| compound | symmetry | system | lab value | functional | remark | result |
|---|---|---|---|---|---|---|
| LiBiTiSnO₆ | R3, rhombohedral | (2,2) superlattice | - | r2SCAN | - | atomic volume 12.0 Å³/atom |
| TiWV2O8 | P2 | 1 + 1 superlattice | - | r2SCAN | - | mean interatomic distance between titanium and its 6 nearest neighbouring atoms 1.985 Å; mean interatomic distance between tungsten and its 6 nearest neighbouring atoms 1.937 Å |
| HfSiO4 | P21/c | - | HfSiO4 (hafnon (zircon structure), I41/amd): formation enthalpy -2050.6 kJ/mol (298 K, drop solution calorimetry) | PW91 | doubtful: it includes the strain energy of another functional's geometry | enthalpy of formation -3.04 eV atom⁻¹ |
| TaWMo₂P₄ | Pmm2, orthorhombic | - | - | PBEsol | - | density of states N(E) averaged over approximately EF ± 0.4 eV 0.433 states/eV per atom |